Task: estimate the DFT (PBEsol) result for InAl4Sb5 [I-4m2] (-2.4% biaxial strain in the (001) plane, other dimensions held) (remark: without LO-TO splitting).
Answer: highest optical phonon frequency at Γ 347 1/cm

Q: What does DFT (PBEsol) give for orthorhombic ScNiGe [Pnma]?
A: The average volume per atom is 15.1 A^3/atom.